Calculated properties

Calculations on the (11-20) surface of CaZrP2 (space group R3m) (5.7 Å film) with r²SCAN yield an ionization energy of 4.02 eV.
With r²SCAN, we obtain for triclinic MgHg₂STe₂ (space group P1, #1) a bulk modulus of 43 GPa.
Calculations on a thin film exposing the (010) face of Ag₂PdF₄ (about 9 Å thick (on the ordered crystal's own axes), with H for the outermost F) with PBEsol yield a height between the outermost atoms of 7.601 Å and a distance from a replaced site to the nearest atom of the rest of the film of 1.582 Å.
Calculations on tetragonal RhNi₄ (space group I4/m, #87) with LDA yield a density of states within about 0.2 eV of the Fermi level of 1.506 states/eV per atom, a spin polarisation near the Fermi level of -42.64 % and a largest spin moment on one atom of 0.676 μB.
With PET-OMat-S (machine-learned potential), we obtain for the (100) surface plane of tetragonal BaAgGa₃ (space group I4mm, #107) (6.7 Å film) a surface energy of 0.57 J/m2.
Calculations on a neutral Va(Ge) center (4-fold site) in tetragonal Sr₂Au₄Ge₃As (space group P4̄m2, #115) (30-atom cell) with rev-vdW-DF2 yield a density of states within about 0.4 eV of the Fermi level of 0.391 states/eV per atom.
With G0W0+BSE, we obtain for a two-dimensional structure of trigonal AlAsSiS (space group P3m1, #156) (1 layer) a binding energy of the lowest direct exciton of 0.615 eV.
With LDA, we obtain for a neutral Va(Co) center in orthorhombic UCo₂Si₂ (space group Fmmm, #69) (30-atom cell) a density of states within about 0.4 eV of the Fermi level of 1.696 states/eV per atom, a net spin moment of the cell of 0.000 μB and a largest spin moment on one atom of 0.940 μB.
Calculations on the (112̄0) surface plane of rhombohedral Sc₂SbS (space group R3m, #160) (7.4 Å film) with PET-OMAD-S (machine-learned potential) yield a surface energy of 1.12 J/m2.
With HSE06, we obtain for the (11-20) surface of K5AuP2 (space group R-3m) (13.9 Å film) a computed band gap of 0.59 eV.
Calculations on a thin film exposing the (110) face of ZrAu₂Ga (about 9 Å thick, with Ag for the outermost Au) with PBEsol yield a work function of 4.43 eV.
Calculations on a Ni(Pd) center (next to 2 Pd, 6 Ru and 4 Ta) in orthorhombic Ta₂Ru₃Pd₃ (space group Pmmm, #47) (1 in 12) with optPBE-vdW yield a density of states within about 0.4 eV of the Fermi level of 0.788 states/eV per atom.